Task: estimate the LDA result for Cd₂ZnSTe₂ (space group Imm2, orthorhombic) (-1% equibiaxial strain in (001)).
Answer: volume 27.2 Å³/atom

Q: What does PBE give for MnFePtNi₅ (space group Imma, orthorhombic)?
A: The volume is 12.0 Å³/atom.